Simulation summary

## c-elemental silicon, H interstitial defect next to Au on a lattice site, charge -1, spin 1/2, about C1 symmetry, nucleus: Si with 3 Si at 2.32 to 2.35 Å, 1 Au at 2.45 Å and 1 H at 2.62 Å, with the most spin
DD-PBE0 on HSE06 geometries results
remark: the isotropic part lacks core polarization
²⁹Si isotropic hyperfine coupling constant: -91.5 MHz
²⁹Si anisotropic hyperfine parameter b (with A∥ = a + 2b): -24.3 MHz

## 4H-carborundum in P6₃mc, hexagonal, Si vacancy next to a N-on-C substitution, 4H polytype, charge -1, spin 1, on the hexagonal site of C and the quasi-cubic site of Si, about Cs symmetry, nucleus: Si with 4 C at 1.82 to 1.90 Å, 1.82 Å from the atom with the most spin, mean of 2 alike, the higher in isotropic coupling's size of 2 such
PBEsol on HSE06 geometries results
remark: the isotropic part lacks core polarization
²⁹Si isotropic hyperfine coupling constant: 10.8 MHz
²⁹Si anisotropic hyperfine parameter b (with A∥ = a + 2b): -0.34 MHz

## β-trisilicon tetranitride in P6₃/m, hexagonal, Mg-on-Si substitution, charge 0, spin 1, about Cs symmetry, nucleus: Si with 4 N at 1.72 to 1.74 Å, 1.74 Å from the atom with the most spin
PBEsol on HSE06 geometries results
remark: the isotropic part lacks core polarization
²⁹Si isotropic hyperfine coupling constant: 10.7 MHz
²⁹Si anisotropic hyperfine parameter b (with A∥ = a + 2b): -0.13 MHz

## α-quartz silicon(IV) oxide, Ge-on-Si substitution next to an Al-on-Si substitution, charge 0, spin 1/2, about C1 symmetry, nucleus: Si with 4 O at 1.60 to 1.62 Å, 3.89 Å from the atom with the most spin
DD-PBE0 on HSE06 geometries results
remark: HSE06, which gave the structure, may spread the hole too far; the isotropic part lacks core polarization
²⁹Si isotropic hyperfine coupling constant: 2.50 MHz
²⁹Si anisotropic hyperfine parameter b (with A∥ = a + 2b): -0.48 MHz